Computed values

an isolated pair of neutral N and Au atoms, lowest electronic state found, relative to the separate atoms
functional: scalar-relativistic r2SCAN
remark: not checked against measurements
two-body interaction energy at 1.8 Å separation: -2.266 eV

two-atom system of uncharged Mg and Cd in free space, lowest electronic state found, relative to the separated-atom limit
functional: scalar-relativistic CCSD(T)
remark: not checked against measurements
two-body interaction energy at 0.5 Å separation: 1109.8 eV
two-body interaction energy at 0.6 Å separation: 633.1 eV
two-body interaction energy at 0.7 Å separation: 387.1 eV
two-body interaction energy at 0.8 Å separation: 249.3 eV
two-body interaction energy at 0.9 Å separation: 161.8 eV
two-body interaction energy at 1 Å separation: 103.7 eV

two-atom system of uncharged S and Ba in free space, lowest electronic state found, relative to the separated-atom limit
functional: scalar-relativistic Hartree-Fock
remark: not checked against measurements
two-body interaction energy at 1.2 Å separation: 83.24 eV
two-body interaction energy at 1.3 Å separation: 56.56 eV
two-body interaction energy at 1.4 Å separation: 38.27 eV
two-body interaction energy at 1.5 Å separation: 25.66 eV
two-body interaction energy at 1.6 Å separation: 17.03 eV
two-body interaction energy at 1.8 Å separation: 6.724 eV

two-atom system of uncharged Ne and Cu in free space, lowest electronic state found, relative to the separated-atom limit
functional: scalar-relativistic r2SCAN
remark: not checked against measurements
two-body interaction energy at 0.15 Å separation: 9820.2 eV
two-body interaction energy at 0.2 Å separation: 5585.8 eV
two-body interaction energy at 0.25 Å separation: 3526.8 eV
two-body interaction energy at 0.3 Å separation: 2370.6 eV
two-body interaction energy at 0.35 Å separation: 1592.1 eV
two-body interaction energy at 0.4 Å separation: 1093.3 eV

an isolated pair of neutral Cl and W atoms, lowest electronic state found, relative to the separate atoms
functional: scalar-relativistic r2SCAN
remark: not checked against measurements
two-body interaction energy at 0.7 Å separation: 554.7 eV
two-body interaction energy at 0.8 Å separation: 338.8 eV
two-body interaction energy at 0.9 Å separation: 209.1 eV

two-atom system of uncharged Mg and Sc in free space, lowest electronic state found, relative to the separated-atom limit
functional: scalar-relativistic CCSD(T)
remark: not checked against measurements
two-body interaction energy at 0.45 Å separation: 815.0 eV
two-body interaction energy at 0.5 Å separation: 597.5 eV
two-body interaction energy at 0.6 Å separation: 344.6 eV
two-body interaction energy at 0.7 Å separation: 217.4 eV
two-body interaction energy at 0.8 Å separation: 147.5 eV
two-body interaction energy at 0.9 Å separation: 103.7 eV

two-atom system of uncharged K and Kr in free space, lowest electronic state found, relative to the separated-atom limit
functional: scalar-relativistic Hartree-Fock
remark: not checked against measurements
two-body interaction energy at 1.2 Å separation: 73.22 eV
two-body interaction energy at 1.3 Å separation: 53.81 eV
two-body interaction energy at 1.4 Å separation: 40.51 eV
two-body interaction energy at 1.5 Å separation: 30.29 eV
two-body interaction energy at 1.6 Å separation: 22.50 eV
two-body interaction energy at 1.8 Å separation: 12.27 eV

two-atom system of uncharged Ge and In in free space, lowest electronic state found, relative to the separated-atom limit
functional: scalar-relativistic Hartree-Fock
remark: not checked against measurements; the basis may hold a barely bound electron too tightly
two-body interaction energy at 0.45 Å separation: 3233.5 eV